First-principles data

crystal; space group; functional; remark; ΔE relative to Immm [meV atom⁻¹]
LiC; Fm-3m, cubic; WC; doubtful: it includes the strain energy of another functional's geometry; 1946